Computed values

compound, space group, case, theory, frequency at 50% cumulative lattice thermal conductivity [1/cm], frequency at 90% cumulative lattice thermal conductivity [1/cm]
IrAlF6, R-3, at 600 K, r2SCAN, 67, 217
rhombohedral AlNdO3, -, at 300 K, r2SCAN, 111, 485
SrGaGeH, P3m1, at 300 K, r2SCAN, 74, 129
PdSeO4, C2/c, at 600 K, r2SCAN, 47, 213